Computed values

- Cd3Zn8SnTe12 (space group P1): HSEsol theoretical E_gap with SO coupling 1.06 eV, volumetric mass density 5.75 g cm⁻³, energy relative to competing phases 53 meV atom⁻¹
- LaIn15Te8Se16 (space group Cm): HSEsol theoretical E_gap with SO coupling 2.03 eV, volumetric mass density 4.94 g cm⁻³, energy relative to competing phases 45 meV atom⁻¹
- Cr15Ta16O84(SO4) (space group R3m): DFT-HSE06 theoretical E_gap with SO coupling 3.09 eV
- Zn8Ge8Te7SeO48 (space group P312): r2SCANh theoretical E_gap with SO coupling 3.74 eV, volumetric mass density 6.20 g cm⁻³, energy relative to competing phases 22 meV atom⁻¹
- HgCd2Se2S (space group Imm2), gap: HSE06, wavelength: 589, thickness: 500: HSE06 (with r2SCAN's spin-orbit coupling added) theoretical E_gap with SO coupling 1.03 eV, theoretical difference between the minimum direct and fundamental band gaps including spin–orbit coupling 0.00 eV
- Tl23Mg4AuCl32 (space group Cmmm): HSEsol theoretical E_gap with SO coupling 2.80 eV, volumetric mass density 5.18 g cm⁻³, energy relative to competing phases 26 meV atom⁻¹
- In24Al7SbN32 (space group P1): HSEsol theoretical E_gap with SO coupling 0.81 eV, volumetric mass density 6.53 g cm⁻³, energy relative to competing phases 90 meV atom⁻¹
- Sr16V12O39 (space group P-1): r2SCAN+U theoretical E_gap with SO coupling 0.31 eV
- Mg7SnSb8F40 (space group P1): DFT-HSE06 theoretical E_gap with SO coupling 5.10 eV
- ScGa7N8 (space group Cm): DFT-HSE06 theoretical E_gap with SO coupling 3.38 eV, volumetric mass density 5.70 g cm⁻³, energy relative to competing phases 70 meV atom⁻¹
- Bi8In3Nb4AsO28 (space group P2/m): DFT-HSE06 theoretical E_gap with SO coupling 1.53 eV, volumetric mass density 7.94 g cm⁻³, energy relative to competing phases 100 meV atom⁻¹
- In3GaAl8Sb12 (space group P1): HSEsol theoretical E_gap with SO coupling 1.29 eV, volumetric mass density 4.85 g cm⁻³, energy relative to competing phases 4 meV atom⁻¹
- YBi7V24O72 (space group C2): DFT-HSE06 theoretical E_gap with SO coupling 3.77 eV
- PbS3 (space group P2_1/m), gap: HSE06, wavelength: 589, thickness: 500: HSE06 (with r2SCAN's spin-orbit coupling added) theoretical E_gap with SO coupling 0.60 eV, theoretical difference between the minimum direct and fundamental band gaps including spin–orbit coupling 0.11 eV
- Mg12CdZn23O36 (space group Cm): r2SCANh theoretical E_gap with SO coupling 2.81 eV, volumetric mass density 4.84 g cm⁻³, energy relative to competing phases 55 meV atom⁻¹
- Ag4BiIn3(SeO4)8 (space group C2/m): r2SCANh theoretical E_gap with SO coupling 2.76 eV, volumetric mass density 4.93 g cm⁻³, energy relative to competing phases 9 meV atom⁻¹